[HSE06] O vacancy near the interface of amorphous Al2O3 on cubic bixbyite In2O3(001), a-Al2O3 side of interface 1, d = 1.9 Å (remark: one site in one model; one charge is only metastable; includes a wider rearrangement of the stack; a lower structure may be missing; this method missed its lab check): thermodynamic charge transition level ε(+2/0) above the valence-band maximum of bixbyite In2O3 = 4.36 eV